Computed values

## niobium carbide (Fm-3m), vacancy-mediated migration of Si, occupying the Nb lattice site, associated with a missing Nb atom
HSE06 on r2SCAN geometries results
remark: not checked against measurements; a hybrid on so coarse a k-mesh is unreliable in a metal; activation energies built on it missed their lab check
E_m (3D): 3.70 eV

## adsorbed AsH3 on an isolated S-deficient MoS2 monolayer, one out of every 16 upper-face S atoms being absent, not dissociated, surface concentration 0.72E14 cm-2
r2SCAN+rVV10 results
net atoms-in-molecules (Bader) charge on the adsorbate: 0.01 e
vacuum level shift ΔE_vac due to adsorption: -0.06 eV

## fluorinated monoclinic HfO2(-111) surface (18.3 F/nm²), C atom (bonded to 3 H and N; one of 6 alike) of intact adsorbed ZrCp(NMe2)3, 0.76 nm⁻² coverage
PBEsol ΔSCF on r2SCAN+rVV10 geometries results
remark: not checked against measurements; the surface is metastable, as it has a lower form; partly dissociated, with a bond stretched by over 18%; a bond of the surface opens
C 1s core-level shift (CLS) referenced to C with 3 H and one N as bonded neighbors in an isolated ZrCp(NMe2)3 molecule: 1.27 eV

## amorphous mixed oxide of indium, gallium and zinc in the atomic proportions 1:4:1, In atom (bonded to 5 O; 3.96 Å from the defect) at an O vacancy holding one H (charge -1; as H on metal; the missing O was bonded to 1 In and 2 Ga; nearest metals In at 1.8 Å, Ga at 1.8 Å, Ga at 2.4 Å, Ga at 3.2 Å and Ga at 3.3 Å)
r2SCAN meta-GGA results
remark: such values missed their lab check, which had only other elements; a learned potential made the glass; metals trap two of the electrons, and in HSE06 such forms are almost never as stable as charge +1
¹¹⁵In quadrupole coupling C_Q (eQV_zz/h): -147 MHz
EFG asymmetry parameter η: 0.67

## the reaction AlH(CH3)2* → Al(CH3)2* + H* on Al-terminated Al3Ta(110) precovered with 8.6 CH3 per nm², 1.4 nm² cell
harmonic transition-state theory on optB88-vdW//rev-vdW-DF2 results
remark: the same calculation in rev-vdW-DF2 missed its lab check on clean surfaces' barriers; the layer has a lower arrangement that the search missed; the layer rearranges into a higher form than its reference, and a lower one may exist
base-10 logarithm of the reaction probability per incident gas molecule at 300 °C, if not blocked by the layer: -16.0

## gallium nitride, V_Ga-O_N associate, spin magnetic moments of 2 and 1 μB in charge states 0 and -1, respectively
r2SCAN meta-GGA results
remark: the spin is unsure; such values missed their lab check
photoluminescence linewidth at 0 K for recombination of a conduction-band electron with the defect in charge state 0: 0.32 eV
PL FWHM (0 K, hole capture, initial charge -1): 0.33 eV

## trimolybdenum silicide (Pm-3n), Au_i
RPBE on r2SCAN geometries results
remark: not checked against measurements; it pushes an atom of Si off its site
E_sol(Au) vs. bulk Au: 6.90 eV

## reaction Ru(Me-amd)2(CO)2* → Ru(CH3NC(CH3)NCH2)(Me-amd)(CO)2* + H* on Ru(0001) precovered with 4.4 C2H5 per nm², 1.59 nm² cell, Me-amd: N,N'-dimethylacetamidinate
harmonic transition-state theory on RPBE//rev-vdW-DF2 results
remark: the layer rearranges into a higher form than its reference, and a lower one may exist; the search may have missed a lower arrangement of the layer; may be too fast, as any rise to the separated fragments isn't counted; the reactant is unbound in this method, so this means little
log10 k_fwd (s⁻¹) at 200 °C: 9.4
log10 k_fwd (s⁻¹) at 300 °C: 10.0
log10 k_fwd (s⁻¹) at 400 °C: 10.5

## the reaction NiCp(NO)(g) + 2 Al(CH3)3(g) + H2(g) → NiAl(s) + AlCp(g) + CO(g) + 1/2 N2(g) + 5 CH4(g)
RPBE//rev-vdW-DF2 results
remark: this method missed its lab check, putting depositions too far uphill
ΔE_el for the reaction: -4.33 eV
Gibbs free energy of reaction at 200 °C and 1 bar partial pressure of each gas: -5.91 eV
Gibbs free energy of reaction at 300 °C and 1 bar partial pressure of each gas: -6.26 eV
Gibbs free energy of reaction at 400 °C and 1 bar partial pressure of each gas: -6.58 eV

## initially bare rutile TiO2(110), after replacing 3.5 O per nm² by S, 1.15 nm² cell
r2SCAN+rVV10 results
remark: sensitive to the slab's thickness
no. of broken back bonds (whole cell): 0

## thermal ALD of Ni2Si on Ni-terminated δ-Ni2Si(100) (axes b < a < c) from NiCp(NO), then SiH4, then H2, doses: 10 Pa for 2 s then 100 Pa for 10 s then 100 Pa for 10 s, with 5 s purges
a mean-field microkinetic model on optB88-vdW//rev-vdW-DF2 (worse than guessing on published processes) results
remark: this model missed its lab check; the precursor already loosens a ligand as it lands; the model has no sink for the precursor's carbon, so any that stays limits growth; saturation is unsure, as dense layers rebuild the surface; self-limited growth, off the film's composition, with solid SiO2 favoured
net Ni GPC at 100 °C: 1.9 atoms/nm²
net Si GPC at 100 °C: 3.7 atoms/nm²

## β-Si3N4 (P63/m), Al on Si's site next to Hf on Si's site, charge 0, spin 1/2, about Cs symmetry, nucleus: Si with 4 N at 1.73 to 1.75 Å, 3.26 Å from the atom with the most spin, mean of 2 alike
DD-PBE0 on HSE06 geometries results
site spin magnetisation (Voronoi-cell integration): -0.001 electrons

## an extra Pb atom in hydrogenated amorphous silicon carbonitride (SiCN:H) with 39% H, charge 0, mean over cells
r2SCAN meta-GGA results
remark: the glass is a bond-switching model
deformation energy of the glass at the diffusion transition state: 4.57 eV

## the gas-phase ligand exchange Ti(CH3)Cl3 + SiH(CH3)3 → TiHCl3 + Si(CH3)4
CCSD(T)//ωB97X-D3(BJ) results
remark: not checked against measurements
ΔH of reaction at 298 K: 15.8 kJ mol⁻¹

## wurtzite AlN (P63mc), Ta on Al's site, charge 0, spin 1, about C3v symmetry, nucleus: Ta with 5 N at 2.04 to 2.65 Å, part of the defect and with the most spin
HSE06 hybrid DFT results
remark: transition-metal guests' couplings missed their lab check; much of the isotropic part may be the PAW potential's error; the PAW potential made test molecules' isotropic parts too large; the orbital term is left out, and may be large; the isotropic part lacks core polarization; in a test radical the isotropic part was over 25% off the all-electron value
¹⁸¹Ta principal hyperfine constant of smallest magnitude: -268 MHz
tantalum-181 hyperfine A-tensor principal value of intermediate magnitude: -343 MHz
¹⁸¹Ta hyperfine tensor principal value of largest magnitude: -343 MHz

## additional B adatom on Rh(211) already carrying 10.3 B atoms/nm², slab area 1.07 × 10⁻¹⁴ cm² per cell
rev-vdW-DF2 results
net QTAIM charge on the adsorbate: -0.01 e
ΔΦ (after minus before adsorption): 0.02 eV
highest harmonic vibrational frequency of the adsorbate: 735 cm-1

## Si dangling bond (backed by two Si and one O) with added NH2 near the interface of SiO2 on Si0.75Ge0.25(001) strained to Si, d_int = 0.8 Å (in Si0.75Ge0.25, from interface #2)
HSE06 hybrid DFT results
remark: one site in one model; the site was built around H, so may be tight; a lower structure may be missing; its depth differs with its charge; not checked against measurements
ΔE_pass vs. N2 and H2 molecules, Fermi level at the Si0.75Ge0.25 midgap (exothermic < 0): -1.55 eV
passivation reaction energy (negative if exothermic) from NH3, releasing 1/2 H2, Fermi level at mid-gap of Si0.75Ge0.25: -0.44 eV

## the aqueous equilibrium [Co(H2O)6]³⁺ + C5H7O2⁻ ⇌ [Co(C5H7O2)(H2O)4]²⁺ + 2 H2O, ligand, in any protonation state: acetylacetonate
r2SCAN-D4/SMD//B3LYP-D4 with 12 explicit outer waters results
remark: the same calculation in ωB97M-V/SMD missed its lab check; the method's mean absolute error on like measurements is 2.9 log units
log K for binding at 25 °C: 20.3

## tausonite (strontium titanate), Pd_i
r2SCAN with HSE06 band edges + a polaron self-interaction correction results
remark: a lower state may be missing; such peaks were too low in GaN
E_em (radiative h⁺ capture, initial charge +1): 1.47 eV

## Sc/H co-substituted polar orthorhombic ZrO2, Sc at 6.25% of the cation sublattice and H at 3.12% of the anion sublattice, 0 GPa, Zr30Sc2O62H2 quasirandom supercell, single configuration
r2SCAN+rVV10 results
mass per unit volume: 5.864 g/cc
effective polar optical phonon frequency: 316 cm-1

## reaction of GeCl(OH)3 with H2O to form Ge(OH)4 and HCl in the gas phase
transition-state theory with Eckart tunneling on ωB97M-V//ωB97X-D3(BJ) results
remark: this method missed its lab check on rates
log10 of the per-collision reaction probability at 100 °C in the high-pressure limit: -12.0
log10 of the per-collision reaction probability at 200 °C in the high-pressure limit: -10.7
log10 of the per-collision reaction probability at 300 °C in the high-pressure limit: -9.8
log10 of the per-collision reaction probability at 400 °C in the high-pressure limit: -9.2

## amorphous mixed oxide of indium, gallium and zinc in the atomic proportions 10:1:1, O atom (bonded to 4 In; 1.88 Å from the defect) at an O vacancy with one H 3.1 Å away (charge -1; as H on metal; the missing O was bonded to 4 In; the metals nearest to the vacant site are In at 1.7 Å, In at 1.9 Å, In at 2.2 Å, In at 3.1 Å and In at 3.7 Å)
r2SCAN meta-GGA results
remark: such values missed their lab check; a learned potential made the glass; it may ionize in a larger cell; metals trap two of the electrons, and in HSE06 such forms are almost never as stable as charge +1
NQCC C_Q for ¹⁷O: 2.48 MHz
EFG asymmetry parameter η: 0.53

## β-gallium oxide (C2/m), Fe_Ga-Cl_O associate, charge +1, spin 5/2, on the O site with 3 Ga at a mean 1.91 Å and the Ga site with 6 O at a mean 2.00 Å, about C1 symmetry, nucleus: O with 3 Ga at 1.88 to 2.04 Å and 1 Fe at 2.13 Å, 2.13 Å from the atom with the most spin
r2SCAN on HSE06 geometries results
C_Q(¹⁷O): -2.04 MHz
site spin magnetisation (Voronoi-cell integration): 0.082 electrons

## magnesium zinc selenide (MgZn7Se8) (F-43m), K_Mg, ordered alloy
HSE06 hybrid DFT results
d_NN(K–Se) at q = +1: 2.89 angstrom
potassium displacement from the lattice site in the +1 charge state: 1.16 angstrom
d_NN(K–Se) at q = 0: 2.81 angstrom
potassium displacement from the lattice site in the 0 charge state: 0.83 angstrom
d_NN(K–Se) at q = -1: 2.84 angstrom
potassium displacement from the lattice site in the -1 charge state: 0.26 angstrom

## Ge(100)-p(2×2) (clean, buckled dimers), surface Ge atom (bonded to 3 Ge, and to Ga of the adsorbate; 0.2 Å below the adsorbate-free surface's top heavy atom) beside intact adsorbed GaEt3, 0.78 nm⁻² coverage
r2SCAN ΔSCF on r2SCAN+rVV10 geometries results
remark: its lab check passed, but had no case like this; a 3p hole stands in for the 3d one; at best metastable, as a reacted form is lower
Ge 3d5/2 core ionization energy (relative to the vacuum level of the surface with no adsorbate, calibrated using one experimental peak): 33.44 eV
Ge 3d5/2 chemical shift referenced to the substrate's own Ge 3d5/2 line: -0.36 eV
Ge 3d5/2 initial-state shift vs. the substrate line: -0.38 eV
screening component of the substrate-referenced germanium 3d5/2 binding-energy shift: 0.02 eV

## Al(hfac)I adsorbed on Al/Cu-terminated η2-CuAl(001) (axes b < c < a), hfac: hexafluoroacetylacetonate
RPBE//rev-vdW-DF2 results
remark: the same calculation in rev-vdW-DF2 missed its lab check
formation energy w.r.t. solid Al and HI, H2O, CH4, HF and H2 gases: 7.77 eV

## SiH2Cl2* dissociation into SiH2Cl* and Cl* on the Si-terminated (112) surface of tetragonal WSi2 with 12.9 preadsorbed O atoms per nm², slab area 1.24 × 10⁻¹⁴ cm² per cell
rev-vdW-DF2 results
remark: the barrier may be too high, as the path starts above the reactants' lowest state; the surface itself rearranges; the layer rearranges into a higher form than its reference, and a lower one may exist; may include a further rebuilding of the surface
Cl-Si separation at the saddle point for the dissociating bond: 2.41 angstrom
absolute value of the transition-state imaginary frequency, frozen slab: 174 cm-1
net Bader charge on the adsorbate in the activated complex: -0.25 e
E_ZPE(TS) − E_ZPE(IS): -0.03 eV

## InAlP2 (P-4m2), interstitial Pt
DD-RSH-CAM results
remark: a lower state may be missing; spin-orbit coupling matters here, and is left out; less sure for a partly filled d or f shell; this method missed its lab check
E(+/0) - E_VBM: 0.54 eV
donor ionization energy (+/0): 1.84 eV

## isolated Zr adatom at the A step of stepped Ni(111) (square microfacet)
RPBE results
remark: the same calculation in r2SCAN+rVV10 missed its lab check on barriers
hopping activation energy on the upper side of the step, on the terrace: 0.089 eV
activation energy for adatom hopping along the foot of the step: 0.206 eV
step-down diffusion barrier via the hopping mechanism, relative to the upper-edge site: 0.869 eV
Ehrlich-Schwoebel (ES) barrier, hopping mechanism, as descent saddle minus terrace saddle: 1.060 eV
step-down diffusion barrier via atomic exchange, relative to the upper-edge site: 0.141 eV
step-edge (Ehrlich–Schwoebel) barrier for interlayer exchange, descent saddle minus terrace saddle: 0.331 eV

## amorphous Ga-Zn mixed oxide with a molar Ga-to-Zn ratio of 1:5, Zn atom (neighbours O at 1.87 and 1.99 Å; nearest metal Zn at 2.98 Å; 3.3 Å from the defect) with the most spin in its sphere at an O vacancy holding one H (charge 0; as H on metal; the missing O was bonded to 2 Ga and 1 Zn; nearest metals Ga at 1.7 Å, Zn at 2.0 Å, Ga at 2.9 Å, Zn at 3.0 Å and Zn at 3.3 Å)
HSE06 on r2SCAN geometries results
remark: not checked against measurements; a learned potential made the glass; it may ionize in a larger cell; the isotropic part lacks core polarization; this form is never the stable one in HSE06
Fermi contact term a_iso for ⁶⁷Zn: 668 MHz
zinc-67 principal hyperfine parameter A of smallest magnitude: 658 MHz
principal ⁶⁷Zn HFCC (middle in magnitude): 659 MHz
principal ⁶⁷Zn HFCC (largest in magnitude): 686 MHz

## amorphous Ga-Zn mixed oxide with a molar Ga-to-Zn ratio of 1:1, O atom (bonded to 1 Ga and 2 Zn; 3.13 Å from the defect) at interstitial H (charge +1; as a hydroxyl; nearest metals Zn at 2.3 Å, Zn at 2.4 Å, Zn at 2.4 Å, Zn at 2.6 Å and Ga at 3.6 Å)
r2SCAN meta-GGA results
remark: such values missed their lab check; a learned potential made the glass
NQCC C_Q for ¹⁷O: 4.99 MHz
EFG asymmetry parameter η: 0.84

## gas-phase dissociation YH(OiPr)2⁻ → YH(OiPr)⁻ + OiPr
ωB97M-V//ωB97X-D3(BJ) results
remark: not checked against measurements
0 K dissociation energy: 4.71 eV